- Bi6O8S (R-3, #148): PBEsol cell parameter a 6.741 Å, c-axis length 19.89 Å, D_calc 8.997 g cm⁻³, mean distance to the closest neighbouring atom 2.226 Å, shortest Bi nearest-neighbour distance 2.150 Å
- ClSbSe (P21/m, #11): AFQMC E_coh per atom 2.793 eV atom⁻¹